DFT results

LiCa2Mg3Au6 in Cmmm by MACE-MPA-0 (machine-learned potential) (remark: doubtful: the cell and its end members may not have kept one structure) -> ΔH_mix relative to CaMgAu2 (P4/mmm) and LiMgAu2 (P4/mmm) 17.01 meV per atom